Computed values

r²SCAN+rVV10 predicts that NaYCl4 (P2/c) has a volumetric mass density of 2.63 g/cm³, an E_hull (compound itself excluded from the hull) of 9 meV/atom and a crystal binding energy relative to isolated atoms of 4.30 eV atom⁻¹.
r²SCAN gives Na7Sn2I11 (C2/m) an atomic volume of 37.6 A^3/atom.
r²SCAN gives Y₃Sc₂Ge₃ (Cm) a net magnetization of 0.05 Bohr magnetons per atom.
r²SCAN+rVV10 gives SnS (P4/nmm) (remark: without LO-TO splitting) an ω_max(Γ) of 269 cm-1.
HSE gives ZrRhSb (Pnma) a calculated E_gap of 0.00 eV.
r²SCAN predicts that SrCaAu2 (Fm-3m) has a solar absorption efficiency of a flat surface of 34 %, a localized surface plasmon resonance quality factor −ε_1/ε_2 at 633 nm of 1.09, a spectral reflectance at 633 nm of 60 %, a luminous transmittance in daylight (10 nm film) of 66 %, a reflectivity difference ΔR between polarisations at λ = 633 nm of 0 points and an intermediate principal plasma energy normalized to the largest of 1.
r²SCAN predicts that NaAlSiO₄ (I-4) has a volumetric mass density of 2.54 g/cm³ and a crystal binding energy relative to isolated atoms of 5.93 eV atom⁻¹. In the lab, NaAlSiO4 (high nepheline, orthorhombic) shows a density of 2.47 g/cm³ (293 K).
r²SCAN gives La₂Ir₂In (P4/mbm) a heat of formation of -0.71 eV atom⁻¹.
r²SCAN+rVV10 gives antiperovskite Sr3SbN (Pm-3m) a volumetric mass density of 4.81 g/cm³, an E_hull (compound itself excluded from the hull) of -105 meV/atom and a crystal binding energy relative to isolated atoms of 3.85 eV atom⁻¹.
GGA-PBEsol predicts that Mg₂Cd (I4/mmm) has a net magnetization of 0.00 Bohr magnetons per atom.
r²SCAN+rVV10 gives CsLiTlVO₄ (Cmc2₁) a heat of formation of -2.21 eV atom⁻¹.
HSE gives cesium tellurite (Cs₂TeO₃) (P321) a calculated E_gap of 4.69 eV.
r²SCAN+rVV10 predicts that testibiopalladite (PdSbTe) has a solar absorption efficiency of a flat surface of 43 %, a localized surface plasmon resonance quality factor −ε_1/ε_2 at 633 nm of 0.00, a spectral reflectance at 633 nm of 53 %, a luminous transmittance in daylight (10 nm film) of 20 %, a reflectivity difference ΔR between polarisations at λ = 633 nm of 0 points and an intermediate principal plasma energy normalized to the largest of 1.
r²SCAN gives Rb₂NaSbF₆ (Fm-3m) an atomic volume of 17.5 A^3/atom.
PET-OMAD, Reuss's bound at 300 K (on a structure that the potential relaxed and DFT didn't) predicts that ScTl (Pm-3m) has a K_R (300 K, MLIP) of 63 GPa.
r²SCAN+rVV10 gives ordered ZrIrSb₀.₅As₀.₅ (P-4m2) a heat of formation of -1.05 eV atom⁻¹.
r²SCAN gives Sr₃Pd₃CdAs₄ (Pmmm) a solar absorption efficiency of a flat surface of 57 %, a localized surface plasmon resonance quality factor −ε_1/ε_2 at 633 nm of 0.00, a spectral reflectance at 633 nm of 38 %, a luminous transmittance in daylight (10 nm film) of 35 %, a reflectivity difference ΔR between polarisations at λ = 633 nm of 33 points and an imaginary part of the interband dielectric function averaged over 800–2500 nm of 10.3.
HSE gives Ba5Te4I6 (P4/n) a calculated E_gap of 1.04 eV.
Boltzmann equation in r²SCAN gives double perovskite Ba₂ScTaO₆ (Fm-3m) (temperature: 300) an average κ_L (r2SCAN, 300 K) of 7.8 W m⁻¹ K⁻¹, a κ_lat along the lowest-conductivity axis (T = 300 K, BTE, r²SCAN) of 7.82 W m⁻¹ K⁻¹, a lattice thermal conductivity anisotropy ratio κ_max/κ_min at 300 K (BTE, r2SCAN) of 1.00, an average relative linewidth ⟨Γ/ω⟩ at 300 K from the r2SCAN phonon Boltzmann equation of 1.7 % and a coherence fraction κ_C/(κ_P + κ_C) at 300 K from r2SCAN BTE calculations of 5 %.
r²SCAN predicts that Pb₂GaNbO₆ (Cmc2₁) has a splitting between the top two valence bands at the VBM of 0.55 eV, a smallest vertical gap to the next band up among states near the conduction band edge of 0.39 eV, a minimum splitting between the top two valence bands near the VBM of 0.42 eV, a magnitude of the exchange splitting of the conduction band edge of 0.00 eV and a splitting between the spin-up and spin-down valence band maxima of 0.00 eV.
r²SCAN predicts that monoclinic MoO2 (P21/c) has a volumetric mass density of 6.50 g/cm³, a crystal binding energy relative to isolated atoms of 5.84 eV atom⁻¹ and a density of states at the Fermi energy of 0.197 per eV per atom. Measurements on MoO2 (P21/c) find a density of 6.44 g/cm³ (monoclinic) and a cohesive energy of 6 eV per atom (heat of atomization of crystalline solid).
PBEsol, harmonic predicts that Li₄Ti₁₁B₆O₁₂ (P-62m) has a softest optical mode frequency at q = 0 in GGA-PBEsol (negative if unstable) of -50 cm-1, an ω_max(Γ) (PBEsol, no NAC) of 1066 cm-1, a lowest phonon frequency at cell-doubling q-points (PBEsol, negative if imaginary) of 62 cm-1, a largest imaginary phonon frequency from PBEsol (shown as negative, 0 if none) of -50 cm-1 and a maximum lattice vibrational frequency at the PBEsol level of 1066 cm-1.
r²SCAN gives LaGeSbO₆ (P312) a heat of formation of -2.36 eV atom⁻¹.
HSE06+D3 predicts that ZnH(BF4) (C2/c) has a calculated E_gap of 6.55 eV.